Computed values

1. SiH₃Cl/acac-covered CoSi₂(111) (Si-terminated, 3.4 acac/nm²), 1.49 nm² cell, acac: acetylacetonate: rev-vdW-DF2 (remark: this method missed its lab check on clean surfaces; the layer has a lower arrangement that the search missed) binding energy to the surface (negative if bound) -0.23 eV
2. the reaction AlH3(N(CH3)3)* → AlH3* + N(CH3)3* on Al/Ni-terminated NiAl(110) precovered with 3.0 (EtCp) per nm², 1.64 nm² cell: r²SCAN+rVV10//rev-vdW-DF2 (remark: the same calculation in rev-vdW-DF2 missed its lab check on clean surfaces' barriers; the layer rearranges into a higher form than its reference, and a lower one may exist; any barrier to entering the layer is left out; only an estimate, as no saddle converged) transition-state energy relative to the gas-phase reactant -0.86 eV
3. Mo(110)-supported Re5 cluster, unreacted with the surface: RPBE (remark: the same calculation in r2SCAN+rVV10 missed its lab check) E(heaped or upright) − E(flat-lying) 0.73 eV
4. bare Al(111) slab, surface Al atom (bonded to 9 Al, and to O of the adsorbate; 0.1 Å above the adsorbate-free surface's top heavy atom; one of 3 alike) beside reacted N2O (split into N2 (with no bond to the surface) and O (on Al)), θ = 0.91 nm⁻²: r²SCAN ΔSCF on r²SCAN+rVV10 geometries (remark: its lab check passed, but had no case like this; other products may be lower) Al 2p3/2 binding energy (referenced to the Fermi level, calibrated to one measured line) 73.13 eV, aluminum 2p3/2 core-electron binding energy shift (ΔCEBE) from the same level in the substrate 0.48 eV, initial-state component of the Al 2p3/2 binding energy shift with respect to the substrate line 0.39 eV, ΔBE_final(Al 2p3/2) vs. substrate peak 0.09 eV
5. silicon (111) surface, initially bare with a (2×2) adatom and rest-atom structure, with 5.2 × 10¹⁴ Br atoms/cm² adsorbed, reaction Br(g) → Br(surface), A = 1.53 nm² per surface cell: r²SCAN+rVV10 (remark: this method missed its lab check on metals; a rebuilt layer, which a real surface needn't reach) mean ΔE_rxn from zero up to this coverage -3.55 eV
6. amorphous Ga-Zn-O with Ga:Zn = 1:1, Zn atom (bonded to 4 O; 2.76 Å from the defect) at an O vacancy holding one H (charge -1; as H on metal; the missing O was bonded to 2 Ga and 2 Zn; nearest metals Ga at 1.7 Å, Zn at 2.1 Å, Ga at 2.3 Å, Zn at 2.4 Å and Zn at 2.8 Å): HSE06 on r²SCAN geometries (remark: such values missed their lab check; a learned potential made the glass; it may ionize in a larger cell; metals trap two of the electrons) zinc-67 quadrupolar coupling C_Q -14.5 MHz
7. unpassivated (110) face of rutile-structured GeO₂, ordered monolayer of the thiol C4H10S (R-SH → RS* + H*, R = butyl, H* on a surface anion): r²SCAN+rVV10 on rev-vdW-DF2 geometries (remark: not checked against measurements; sensitive to the slab's thickness; a small difference, which magnifies errors; at one density or more, not every molecule is bonded to the surface; at one density or more, protons moved, so the layer isn't quite the equation's product) reaction energy ΔEr per molecule inserted into the monolayer (from 3.74 to 4.20 molecules/nm², negative if downhill) -0.3 eV
8. GaSb (110) surface, otherwise clean, reaction Ga(C2H5)2* → GaC2H5* + H* + C2H4(g) (β-hydride elimination; the group's β H atom goes to a surface Ga atom that is three or more bonds from its site) at two bonded surface atoms (Ga-H and Sb-Ga(C2H5)2), lateral cell area of 1.58 nm²: ωB97M-V//r²SCAN+rVV10 (remark: not checked against measurements) ΔE‡ 1.66 eV, reverse barrier from the adsorbed products 0.71 eV, maximum uphill energy along the full pathway through desorption, from any state to any later one 1.66 eV
9. amorphous InGaZnO_x (In/Ga/Zn molar ratio 1/2/1), O atom (bonded to 1 In, 1 Ga and 1 Zn; 3.94 Å from the defect) at interstitial H (charge +1; as a hydroxyl; nearest metals Ga at 2.4 Å, Ga at 2.5 Å, Zn at 2.9 Å, In at 3.1 Å and Ga at 3.2 Å): r²SCAN (remark: such values missed their lab check; a learned potential made the glass; the sign means little, as η is near 1) ¹⁷O NMR quadrupolar coupling parameter C_Q 5.34 MHz, η (EFG) 0.91
10. bare ruthenium (0001) substrate, band of the antisymmetric C-H stretch of CH3 bonded to C (4 modes per cell) at the reacting site after the step ZnEt* → Zn* + Et* (earlier: ZnEt2 dissociates at its bond to Et), A_cell = 1.0 nm²: PBEsol (remark: such values missed their lab check in r2SCAN+rVV10; the product may have lower forms) intensity-weighted band center in the harmonic approximation 3001 cm^-1
11. Fe on Ga's site with added H near the interface of amorphous SiO2 on amorphous InGaZnO4, 2.6 Å into the amorphous InGaZnO4 from interface 1: HISS (remark: one site in one model; not checked against measurements) dissociation energy for release of a free H atom, defect charge q = +1 in both initial and final states 5.28 eV, dissociation energy for release of a free H atom, defect charge q = 0 in both initial and final states 2.75 eV, hydrogen binding energy (positive when bound, relative to the free atom) for a midgap Fermi level in amorphous InGaZnO₄ 4.33 eV, Eb(H) at EF = EC of a-InGaZnO₄ (vs. free H atom, Eb > 0 means bound) 2.75 eV
12. interstitial F at the Σ5 (310)[001] symmetric tilt grain boundary in θ-CuAl2, 1.1 at/nm² of solute: RPBE (remark: not checked against measurements; may include another fault beside the boundary) ΔE_seg, most stable site, referenced to the like site in bulk CuAl₂ (negative for binding) -0.07 eV